Computed values

DFT (PBEsol) gives Y6RuIn2 (P-62m) a density of states within about 0.4 eV of the Fermi energy of 1.214 states/eV per atom.
v2-sregTM gives YNiGa (Pnma) a density of states within about 0.4 eV of the Fermi energy of 0.694 states/eV per atom.